Simulation summary

DFT-r2SCAN predicts that Co1 Ni1 Ti2 (P4/mmm, tetragonal) has a heat of formation of -0.36 eV/atom. r²SCAN+rVV10 predicts that Ba2 In1 Se5 Y1 (Cmc2₁, orthorhombic) has a heat of formation of -1.94 eV/atom.